## orthorhombic As1 N4 Sc1 Y2 (Pmm2)
HSEsol results
calculated electronic band gap: 0.6 eV